Relaxed structures from a DFT study of interstitial O near the interface of SiO2 on 4H-SiC(1-100)

They can include metastable forms and reference structures, such as a clean host or a free molecule. Learned potentials proposed many of the starting structures, and made any amorphous part.

A periodic cell (C80H4O70Si112, charge +2), relaxed in r2SCAN:
266
Lattice="12.3112 0 0 0 10.0772 0 -0.1149 0.7693 25.09" pbc="T T T"
Si 4.517 5.3 0.162
C 1.468 7.212 0.203
C 4.639 7.222 0.167
H 3.03 10.073 0.172
Si 10.74 5.143 0.349
Si 1.477 5.32 0.289
C 10.666 7.044 0.304
O 7.61 7.571 0.529
C 6.088 4.599 0.99
Si 6.077 2.696 1.146
Si 12.295 2.683 1.145
Si 3.014 2.825 1.111
C 9.136 4.552 1.096
Si 3.025 7.803 1.131
Si 9.186 2.695 1.235
C 12.295 4.574 1.158
C 3.029 4.718 1.175
Si 12.273 7.797 1.175
C 3.031 9.668 1.193
C 6.13 9.722 1.208
C 9.198 9.745 1.207
C 12.222 9.67 1.181
Si 5.971 7.901 1.26
Si 9.31 7.936 1.28
Si 1.489 0.231 2.046
C 1.519 2.124 2.019
C 4.531 2.153 2.009
Si 7.646 0.248 2.132
Si 4.547 0.268 2.06
Si 10.748 0.25 2.123
C 7.624 2.126 2.073
C 10.747 2.13 2.073
Si 6.107 5.249 2.871
Si 9.162 5.243 2.903
Si 12.276 5.236 2.946
Si 3.033 5.287 2.946
C 12.269 7.138 2.924
C 3.035 7.178 2.913
C 6.106 7.155 2.92
C 9.19 7.155 2.92
Si 1.502 2.744 3.818
Si 7.642 2.746 3.844
Si 10.735 2.747 3.847
Si 4.556 2.752 3.813
C 1.501 4.633 3.831
C 4.58 4.64 3.788
C 7.636 4.639 3.788
C 10.711 4.635 3.796
Si 1.497 7.787 3.83
Si 4.554 7.794 3.84
Si 7.648 7.785 3.845
C 1.486 9.674 3.819
C 4.573 9.682 3.821
Si 10.752 7.775 3.852
C 7.657 9.664 3.861
C 10.73 9.662 3.857
Si 3.027 0.225 4.721
Si 6.106 0.228 4.732
Si 12.275 0.224 4.74
C 3.03 2.119 4.698
C 6.101 2.12 4.69
C 9.192 2.119 4.714
C 12.272 2.121 4.707
Si 9.198 0.223 4.755
Si 1.496 5.259 5.619
Si 4.579 5.26 5.59
Si 7.65 5.261 5.596
Si 10.725 5.259 5.6
C 10.734 7.15 5.603
C 1.498 7.155 5.601
C 4.577 7.156 5.593
C 7.662 7.152 5.592
Si 3.03 2.738 6.483
Si 6.114 2.737 6.473
Si 9.2 2.739 6.505
Si 12.267 2.741 6.495
C 3.043 4.628 6.486
C 6.112 4.625 6.459
C 9.195 4.627 6.475
C 12.258 4.629 6.488
Si 3.039 7.775 6.504
Si 6.121 7.779 6.49
Si 9.201 7.779 6.506
Si 12.272 7.776 6.512
C 3.032 9.664 6.486
C 6.12 9.665 6.487
C 9.205 9.665 6.508
C 12.271 9.663 6.501
C 4.577 2.108 7.327
C 1.486 2.111 7.359
C 7.655 2.111 7.353
C 10.741 2.119 7.396
Si 1.496 10.294 7.393
Si 4.577 10.291 7.371
Si 7.662 10.295 7.387
Si 10.744 10.298 7.412
Si 6.116 5.252 8.242
C 6.139 7.144 8.244
Si 3.048 5.25 8.288
Si 9.203 5.256 8.271
Si 12.256 5.254 8.287
C 3.051 7.144 8.274
C 9.207 7.149 8.267
C 12.268 7.147 8.285
Si 1.48 2.724 9.139
Si 4.586 2.73 9.091
Si 7.657 2.733 9.134
C 1.485 4.614 9.144
C 7.651 4.62 9.095
C 4.59 9.641 9.127
C 7.675 9.658 9.149
Si 10.746 2.739 9.198
C 4.603 4.619 9.164
C 10.723 4.63 9.206
Si 1.506 7.769 9.166
Si 4.615 7.758 9.152
Si 7.671 7.774 9.16
Si 10.727 7.775 9.192
C 1.495 9.655 9.162
C 10.752 9.663 9.181
C 3.046 2.071 9.916
C 6.104 2.092 9.961
C 9.191 2.102 10.023
Si 3.054 10.251 10.022
Si 6.124 10.286 10.008
C -0.021 2.121 10.112
Si -0.027 10.295 10.1
Si 9.212 10.297 10.06
Si 1.486 5.256 10.92
Si 7.647 5.255 10.851
C 1.517 7.147 10.935
C 4.663 7.132 10.928
C 7.681 7.153 10.933
Si 4.648 5.239 10.988
Si 10.72 5.279 11.022
C 10.714 7.171 10.99
Si 3.034 2.718 11.621
Si 6.065 2.692 11.722
C 3.036 4.606 11.745
Si 9.209 2.701 11.803
C 9.124 4.578 11.773
Si 3.111 7.717 11.782
Si -0.031 7.785 11.817
Si 6.173 7.817 11.833
C 3.073 9.587 11.8
C 6.138 9.69 11.769
C 9.221 9.711 11.845
Si -0.016 2.773 11.938
C 6.208 4.566 11.857
C -0.039 4.667 11.916
Si 9.179 7.835 11.874
C -0.017 9.646 11.892
C 4.514 2.104 12.591
C 7.603 2.126 12.637
C 1.61 2.066 12.659
C 10.733 2.105 12.723
Si 1.572 10.237 12.708
Si 4.592 10.292 12.662
Si 7.648 10.336 12.69
Si 10.763 10.309 12.803
O 8.703 4.955 13.143
O 3.292 6.944 13.232
O 12.236 7.118 13.314
Si 7.162 4.459 13.523
Si 3.001 5.351 13.458
O 6.385 7.49 13.454
O 8.983 7.563 13.499
Si 0.093 5.518 13.599
H 10.662 2.499 13.748
O 7.306 2.847 13.887
O 2.122 2.546 13.955
Si 3.769 2.786 14.13
H 4.629 9.831 14.065
O 1.571 5.267 14.192
O 1.749 9.724 14.237
O 7.611 9.707 14.199
O 4.016 4.413 14.327
Si 7.661 8.074 14.329
O 10.835 9.836 14.372
O 11.389 5.051 14.755
O 6.677 5.133 14.869
O 4.205 2.062 15.48
Si 1.783 8.98 15.672
O 2.813 7.718 15.753
O 7.671 7.751 15.915
O 0.259 8.49 15.945
Si 11.21 9.377 15.885
Si 11.361 4.639 16.314
O 11.059 3.048 16.402
Si 6.13 5.141 16.383
O 5.107 6.394 16.449
O 9.985 8.611 16.577
O 11.527 0.56 16.835
Si 4.027 7.514 16.819
O 2.294 10.058 16.787
Si 4.221 2.82 16.91
O 5.515 3.756 16.946
O 10.14 5.413 17.01
O 2.99 3.859 17.073
O 0.466 4.9 17.096
O 4.659 9.016 17.08
Si 8.546 8.262 17.21
O 7.43 5.232 17.296
Si 11.742 2.006 17.431
O 0.982 2.393 17.669
Si 3.624 10.131 17.724
Si 1.558 3.906 17.79
O 4.191 1.56 17.934
Si 8.847 5.471 17.966
O 7.803 9.529 17.953
O 3.341 7.081 18.235
O 8.742 7.074 18.338
O 11.091 2.167 18.903
O 9.003 4.275 19.077
O 3.283 9.565 19.216
O 1.82 4.313 19.337
Si 8.125 10.114 19.444
O 9.722 9.762 19.518
Si 3.481 7.991 19.561
O 7.965 1.683 19.675
O 4.974 7.761 20.142
O 11.997 8.206 20.097
Si 8.63 3.127 20.182
Si 11.341 2.156 20.497
O 7.204 9.241 20.527
Si 10.902 9.338 20.523
O 2.318 7.536 20.571
Si 1.236 4.348 20.832
O 0.211 3.112 21.033
O 0.455 5.771 21.024
Si 0.778 7.358 20.983
O 11.65 10.703 20.974
O 9.927 2.703 21.071
Si 6.238 8.032 21.085
O 7.747 4.027 21.246
O 7.047 6.629 21.311
O 9.999 8.681 21.703
O 2.463 4.165 21.919
Si 7.872 5.429 22.021
O 9.392 6.114 22.208
O 0.623 7.966 22.481
O 5.602 8.328 22.568
Si 9.727 7.583 22.768
O 2.969 8.946 23.112
Si 2.744 4.541 23.457
O 7.419 5.098 23.564
O 8.262 8.016 23.618
Si 1.413 8.816 23.593
Si 4.511 8.931 23.59
O 4.086 5.479 23.735
O 0.781 10.331 23.676
O 4.976 10.498 23.734
O 7.645 0.833 23.909
O 10.485 0.844 23.885
O 1.454 5.452 23.881
H 10.681 5.508 24.025
O 10.689 8.07 23.99
Si 11.985 1.061 24.546
Si 6.159 1.123 24.57
Si 9.076 1.229 24.594
O 2.868 3.307 24.554
C 7.767 7.47 24.63
O 5.97 2.731 24.753
O 12.191 2.682 24.753
O 9.07 2.845 24.807
Si 7.517 5.639 25.086

A periodic cell (C80H4O70Si112, charge +1, net moment 1 μB), relaxed in r2SCAN:
266
Lattice="12.3112 0 0 0 10.0772 0 -0.1149 0.7693 25.09" pbc="T T T"
Si 4.535 5.308 0.165
C 1.468 7.215 0.212
C 4.648 7.23 0.171
H 3.033 10.076 0.175
Si 10.724 5.158 0.348
Si 1.474 5.325 0.292
C 10.659 7.059 0.32
O 7.639 7.543 0.572
C 6.095 4.6 0.994
Si 6.08 2.709 1.146
Si 12.29 2.689 1.148
Si 3.017 2.83 1.116
C 9.129 4.554 1.104
Si 3.034 7.806 1.128
Si 9.188 2.711 1.237
C 12.291 4.58 1.159
C 3.032 4.723 1.174
Si 12.256 7.794 1.17
Si 6.026 7.898 1.237
C 3.033 9.672 1.197
C 6.133 9.728 1.212
C 9.197 9.738 1.215
C 12.222 9.672 1.188
Si 9.255 7.907 1.254
Si 1.487 0.233 2.043
C 1.519 2.128 2.021
C 4.533 2.155 2.013
Si 10.74 0.246 2.12
Si 4.554 0.269 2.056
Si 7.651 0.252 2.128
C 7.625 2.129 2.076
C 10.748 2.128 2.079
Si 9.161 5.248 2.893
Si 12.274 5.239 2.942
Si 3.036 5.291 2.943
Si 6.112 5.252 2.859
C 12.27 7.141 2.929
C 3.038 7.181 2.915
C 6.11 7.16 2.919
C 9.195 7.158 2.932
Si 1.503 2.747 3.816
Si 10.736 2.75 3.843
Si 4.559 2.756 3.809
Si 7.644 2.75 3.839
C 1.502 4.636 3.832
C 4.583 4.643 3.789
C 7.636 4.641 3.792
C 10.712 4.637 3.8
Si 1.497 7.788 3.825
Si 4.562 7.795 3.83
Si 7.653 7.783 3.842
Si 10.746 7.774 3.847
C 1.488 9.676 3.821
C 4.575 9.684 3.822
C 7.659 9.666 3.864
C 10.731 9.662 3.862
Si 3.03 0.226 4.716
Si 6.109 0.229 4.727
Si 12.274 0.225 4.736
C 3.032 2.122 4.7
C 6.103 2.122 4.692
C 9.193 2.121 4.717
C 12.274 2.123 4.71
Si 9.199 0.224 4.751
Si 1.497 5.262 5.615
Si 4.582 5.263 5.584
Si 7.652 5.263 5.59
Si 10.727 5.261 5.594
C 1.501 7.157 5.603
C 4.58 7.159 5.593
C 7.663 7.154 5.597
C 10.737 7.152 5.607
Si 3.032 2.74 6.479
Si 6.116 2.739 6.469
Si 9.202 2.74 6.5
Si 12.269 2.742 6.491
C 3.045 4.63 6.487
C 6.114 4.627 6.461
C 9.197 4.629 6.477
C 12.26 4.631 6.49
Si 3.042 7.777 6.498
Si 6.124 7.78 6.486
Si 9.203 7.779 6.502
Si 12.274 7.777 6.509
C 3.034 9.665 6.487
C 6.122 9.666 6.488
C 9.207 9.666 6.51
C 12.274 9.665 6.502
C 4.579 2.11 7.329
C 1.488 2.112 7.361
C 7.656 2.112 7.355
C 10.743 2.12 7.397
Si 1.498 10.295 7.389
Si 4.579 10.292 7.367
Si 7.664 10.296 7.384
Si 10.745 10.299 7.408
Si 6.118 5.253 8.239
C 6.14 7.145 8.246
Si 3.05 5.252 8.284
Si 9.205 5.257 8.267
Si 12.258 5.255 8.284
C 3.054 7.146 8.274
C 12.27 7.148 8.287
C 9.209 7.15 8.269
Si 1.483 2.725 9.136
Si 4.588 2.731 9.088
Si 7.66 2.734 9.13
C 1.488 4.615 9.145
C 7.653 4.621 9.096
Si 4.617 7.759 9.149
C 4.592 9.642 9.128
C 7.677 9.66 9.15
Si 10.748 2.74 9.194
C 4.605 4.62 9.165
C 10.724 4.631 9.208
Si 1.509 7.77 9.163
Si 7.673 7.775 9.157
Si 10.73 7.776 9.19
C 1.497 9.656 9.162
C 10.754 9.665 9.182
C 3.048 2.072 9.917
C 6.106 2.094 9.962
C 9.193 2.103 10.024
Si 3.056 10.252 10.019
Si 6.126 10.287 10.005
C -0.019 2.122 10.112
Si -0.025 10.296 10.097
Si 9.214 10.298 10.057
Si 7.649 5.256 10.849
Si 1.488 5.257 10.918
C 1.519 7.148 10.936
C 4.665 7.134 10.928
C 7.683 7.154 10.934
Si 4.65 5.24 10.984
Si 10.722 5.279 11.02
C 10.716 7.172 10.991
Si 3.036 2.719 11.619
Si 6.067 2.693 11.72
C 3.038 4.607 11.745
Si 9.211 2.703 11.802
C 9.126 4.579 11.774
Si 3.113 7.718 11.78
Si -0.029 7.785 11.816
Si 6.175 7.818 11.832
C 3.075 9.588 11.799
C 6.14 9.692 11.769
C 9.223 9.713 11.845
Si -0.014 2.774 11.934
C 6.21 4.567 11.858
C -0.037 4.668 11.916
Si 9.181 7.836 11.873
C -0.015 9.647 11.892
C 4.516 2.106 12.592
C 7.604 2.127 12.637
C 1.612 2.067 12.657
C 10.735 2.106 12.723
Si 1.574 10.238 12.705
Si 4.593 10.293 12.66
Si 7.65 10.337 12.689
Si 10.765 10.309 12.801
O 8.704 4.956 13.146
O 3.295 6.944 13.231
O 12.237 7.117 13.314
Si 7.162 4.46 13.522
Si 3.003 5.352 13.455
O 6.388 7.493 13.455
O 8.986 7.565 13.499
Si 0.096 5.517 13.598
H 10.665 2.498 13.748
O 7.308 2.848 13.887
O 2.123 2.547 13.955
Si 3.769 2.787 14.129
H 4.63 9.833 14.063
O 1.574 5.269 14.19
O 1.749 9.729 14.235
O 7.614 9.709 14.199
O 4.016 4.414 14.326
Si 7.665 8.076 14.331
O 10.838 9.835 14.37
O 11.395 5.05 14.758
O 6.67 5.134 14.866
O 4.207 2.063 15.479
O 2.82 7.721 15.74
Si 1.787 8.981 15.668
O 7.674 7.752 15.915
O 0.264 8.488 15.94
Si 11.213 9.374 15.884
Si 11.367 4.634 16.317
O 11.068 3.043 16.4
Si 6.133 5.141 16.384
O 5.106 6.392 16.454
O 9.99 8.602 16.571
O 11.531 0.558 16.831
Si 4.023 7.513 16.819
O 2.297 10.057 16.783
Si 4.223 2.82 16.911
O 5.52 3.754 16.944
O 10.145 5.408 17.009
O 2.996 3.861 17.075
O 0.472 4.896 17.1
O 4.659 9.015 17.077
Si 8.552 8.258 17.215
O 7.438 5.23 17.286
Si 11.751 2.002 17.432
O 0.994 2.388 17.654
Si 3.624 10.127 17.727
Si 1.564 3.902 17.797
O 4.192 1.557 17.932
Si 8.852 5.46 17.97
O 7.815 9.526 17.953
O 3.314 7.086 18.222
O 8.747 7.065 18.335
O 11.11 2.167 18.903
O 9.007 4.252 19.061
O 3.278 9.562 19.214
O 1.828 4.298 19.342
O 9.734 9.752 19.515
Si 8.135 10.098 19.457
Si 3.481 7.984 19.558
O 7.973 1.67 19.685
O 4.99 7.749 20.083
O 11.999 8.201 20.106
Si 8.633 3.122 20.192
Si 11.352 2.148 20.501
O 7.208 9.211 20.516
Si 10.899 9.327 20.546
O 2.322 7.532 20.572
Si 1.245 4.344 20.842
O 0.223 3.105 21.035
O 0.466 5.766 21.021
Si 0.779 7.357 20.997
O 11.661 10.697 20.969
O 9.939 2.698 21.066
Si 6.228 8.006 21.077
O 7.761 4.031 21.239
O 6.991 6.582 21.304
O 9.994 8.702 21.72
O 2.472 4.164 21.926
Si 7.865 5.429 22.048
O 9.352 6.161 22.233
O 0.636 7.965 22.488
O 5.526 8.335 22.509
Si 9.609 7.656 22.821
O 2.959 8.97 23.132
Si 2.752 4.547 23.468
O 8.141 8.089 23.499
O 7.425 5.026 23.573
Si 1.407 8.821 23.608
Si 4.507 8.933 23.592
O 4.092 5.481 23.739
O 0.771 10.335 23.679
O 4.987 10.496 23.736
O 10.482 0.848 23.891
O 7.645 0.857 23.912
O 1.458 5.454 23.884
H 10.674 5.5 24.033
O 10.675 8.06 23.99
C 7.611 7.449 24.532
Si 6.162 1.129 24.577
Si 11.978 1.062 24.555
Si 9.075 1.228 24.609
O 2.87 3.309 24.559
O 5.956 2.734 24.759
O 12.193 2.684 24.759
O 9.082 2.844 24.819
Si 7.519 5.692 25.058

A periodic cell (C80H4O70Si112, charge -1, net moment 1 μB), relaxed in r2SCAN:
266
Lattice="12.3112 0 0 0 10.0772 0 -0.1149 0.7693 25.09" pbc="T T T"
Si 7.505 5.06 0.116
Si 4.465 5.278 0.206
C 10.721 7.068 0.248
C 1.447 7.194 0.195
C 4.474 7.179 0.218
H 3.009 10.027 0.183
Si 10.695 5.178 0.3
Si 1.434 5.305 0.287
C 7.266 6.862 0.268
Si 12.259 2.692 1.148
Si 2.983 2.79 1.125
C 5.989 4.527 1.066
C 9.095 4.579 1.095
Si 2.968 7.77 1.134
Si 12.248 7.784 1.102
Si 9.332 7.921 1.149
Si 6.032 2.665 1.153
Si 9.151 2.731 1.214
C 12.249 4.573 1.155
C 2.969 4.678 1.196
Si 5.954 7.736 1.188
C 3.002 9.638 1.211
C 6.141 9.623 1.199
C 12.21 9.67 1.186
C 9.223 9.767 1.224
Si 1.463 0.217 2.04
Si 4.552 0.197 2.041
C 1.481 2.108 2.033
C 4.495 2.088 2.026
Si 7.644 0.202 2.101
Si 10.729 0.263 2.116
C 7.597 2.099 2.066
C 10.72 2.143 2.079
Si 6.051 5.215 2.88
Si 12.23 5.229 2.925
Si 9.123 5.254 2.865
C 12.223 7.131 2.894
C 2.981 7.151 2.934
C 9.139 7.163 2.869
Si 2.986 5.262 2.951
C 6.036 7.114 2.957
Si 1.466 2.728 3.816
Si 4.52 2.716 3.805
Si 7.613 2.726 3.821
Si 10.702 2.747 3.834
C 1.452 4.616 3.843
C 4.527 4.604 3.815
C 7.605 4.619 3.791
C 10.672 4.633 3.802
Si 1.447 7.766 3.814
Si 4.518 7.76 3.836
Si 7.604 7.757 3.799
Si 10.695 7.765 3.803
C 4.545 9.649 3.83
C 1.454 9.656 3.827
C 7.631 9.643 3.859
C 10.706 9.654 3.859
Si 2.999 0.2 4.709
Si 6.083 0.201 4.713
Si 9.169 0.205 4.736
Si 12.242 0.209 4.732
C 2.992 2.095 4.711
C 6.072 2.097 4.693
C 9.163 2.103 4.717
C 12.237 2.108 4.717
Si 1.458 5.243 5.614
Si 4.541 5.237 5.589
Si 7.622 5.244 5.576
Si 10.693 5.25 5.582
C 1.46 7.138 5.606
C 4.537 7.133 5.611
C 7.633 7.135 5.584
C 10.701 7.141 5.588
Si 2.999 2.719 6.478
Si 6.087 2.718 6.459
Si 9.173 2.723 6.491
Si 12.237 2.726 6.489
C 3.006 4.609 6.502
C 6.083 4.607 6.463
C 9.167 4.613 6.479
C 12.224 4.616 6.498
Si 3.006 7.755 6.499
Si 6.094 7.757 6.475
Si 9.17 7.762 6.485
Si 12.236 7.761 6.498
C 3.005 9.645 6.492
C 6.096 9.645 6.488
C 12.245 9.649 6.507
C 9.181 9.65 6.509
C 4.551 2.091 7.332
C 1.456 2.095 7.37
C 7.629 2.094 7.355
C 10.714 2.104 7.403
Si 1.469 10.277 7.387
Si 4.553 10.271 7.361
Si 7.639 10.277 7.376
Si 10.719 10.282 7.405
Si 6.094 5.235 8.233
C 6.118 7.128 8.248
Si 3.021 5.234 8.287
Si 9.181 5.242 8.26
Si 12.231 5.24 8.282
C 3.026 7.129 8.285
C 9.187 7.136 8.266
C 12.243 7.133 8.287
Si 1.458 2.71 9.139
Si 4.565 2.715 9.086
Si 7.638 2.718 9.123
C 7.63 4.606 9.097
Si 4.595 7.742 9.149
C 4.571 9.627 9.13
Si 10.726 2.724 9.193
C 1.459 4.6 9.157
C 4.581 4.604 9.17
C 10.702 4.616 9.212
Si 1.483 7.754 9.165
Si 7.652 7.759 9.153
Si 10.707 7.761 9.187
C 1.476 9.641 9.168
C 7.658 9.644 9.15
C 10.737 9.65 9.188
C 3.024 2.058 9.924
C 6.085 2.079 9.961
C 9.171 2.087 10.024
Si 3.036 10.237 10.021
Si 6.108 10.272 10.001
C -0.04 2.108 10.126
Si -0.04 10.281 10.106
Si 9.197 10.282 10.057
Si 7.634 5.242 10.845
Si 1.467 5.244 10.926
C 1.501 7.135 10.943
C 4.65 7.12 10.938
C 7.669 7.141 10.937
Si 4.633 5.226 10.986
Si 10.707 5.265 11.02
C 10.702 7.159 10.995
Si 3.019 2.705 11.626
Si 6.055 2.683 11.715
Si 9.197 2.688 11.796
C 3.019 4.597 11.752
C 9.113 4.565 11.767
Si 3.097 7.707 11.786
Si -0.043 7.773 11.823
Si 6.166 7.806 11.842
C 3.066 9.576 11.802
C 6.129 9.68 11.768
C 9.216 9.7 11.849
C 6.198 4.556 11.861
C 12.254 4.656 11.935
Si 9.168 7.823 11.875
C -0.017 9.634 11.909
Si -0.027 2.759 11.95
C 4.506 2.096 12.587
C 7.592 2.117 12.631
C 1.606 2.049 12.684
C 10.718 2.093 12.73
Si 1.579 10.215 12.739
Si 4.586 10.282 12.66
Si 7.641 10.328 12.684
Si 10.763 10.295 12.814
O 8.701 4.942 13.139
O 3.267 6.943 13.245
O 12.224 7.11 13.322
Si 7.16 4.45 13.523
Si 2.989 5.346 13.462
O 6.389 7.496 13.468
O 8.98 7.559 13.502
Si 0.076 5.513 13.621
H 10.641 2.485 13.754
O 7.301 2.836 13.884
O 2.134 2.537 13.974
Si 3.783 2.785 14.131
H 4.631 9.827 14.063
O 1.56 5.255 14.198
O 7.612 9.712 14.196
O 4.021 4.416 14.312
Si 7.669 8.081 14.348
O 1.82 9.694 14.263
O 10.879 9.832 14.381
O 11.386 5.084 14.803
O 6.705 5.133 14.87
O 4.282 2.079 15.466
Si 1.87 8.982 15.731
O 2.881 7.707 15.875
O 7.713 7.785 15.931
Si 11.269 9.368 15.898
O 0.334 8.51 15.965
O 11.105 3.047 16.39
Si 11.394 4.643 16.363
Si 6.206 5.168 16.406
O 5.201 6.432 16.442
O 10.07 8.534 16.539
O 11.536 0.564 16.844
O 2.379 10.079 16.82
Si 4.282 2.843 16.899
O 5.565 3.79 16.95
Si 4.149 7.55 16.912
O 3.03 3.862 17.005
O 0.521 4.89 17.105
O 10.207 5.397 17.121
O 4.755 9.078 17.052
Si 8.622 8.297 17.223
O 7.531 5.224 17.276
Si 11.784 2.011 17.437
O 1.039 2.378 17.61
Si 1.622 3.885 17.775
Si 3.72 10.151 17.765
O 4.255 1.601 17.93
O 8.001 9.633 17.909
Si 8.89 5.498 18.058
O 8.777 7.111 18.347
O 3.63 7.131 18.381
O 11.171 2.235 18.904
O 9.003 4.36 19.209
O 1.946 4.253 19.308
O 3.434 9.601 19.252
O 9.897 9.803 19.516
Si 8.285 10.165 19.459
O 8.114 1.745 19.672
Si 3.803 8.066 19.726
O 0.052 8.375 19.941
Si 8.691 3.167 20.311
O 5.271 7.982 20.292
O 7.317 9.34 20.433
Si 11.43 2.193 20.508
Si 11.128 9.339 20.468
O 2.572 7.585 20.665
Si 1.337 4.397 20.799
O 0.632 5.857 20.879
Si 0.989 7.448 20.931
O 11.794 0.677 20.953
O 0.28 3.194 21.002
O 10.038 2.731 21.112
O 6.964 6.427 21.209
O 7.825 3.955 21.445
Si 6.632 8.072 21.384
O 10.445 8.429 21.559
O 2.517 4.177 21.922
Si 7.861 5.447 22.128
O 9.355 6.127 22.289
O 0.709 7.96 22.444
O 7.991 8.294 22.497
Si 9.478 7.744 22.625
O 5.554 8.197 22.679
O 2.961 9.012 23.15
Si 2.739 4.521 23.482
Si 1.418 8.817 23.596
Si 4.5 8.871 23.637
O 7.351 5.26 23.683
O 0.75 10.322 23.684
O 4.07 5.436 23.781
O 4.976 10.448 23.751
O 7.641 0.903 23.899
O 10.474 0.871 23.878
O 1.431 5.416 23.886
O 10.457 8.119 23.929
H 10.68 5.468 24.009
Si 6.158 1.073 24.579
Si 11.962 1.062 24.551
Si 9.065 1.241 24.604
O 2.83 3.273 24.568
O 5.909 2.68 24.779
O 12.181 2.683 24.763
O 9.078 2.864 24.803
O 8.145 8.478 25.015
